Computed values

According to r2SCAN, Ti2Os3Al [P-3m1] has an energy of formation of -0.72 eV/atom. At the r2SCAN+rVV10 level, Cr2Ge3O12 [C2/c] shows an energy of formation of -1.71 eV/atom.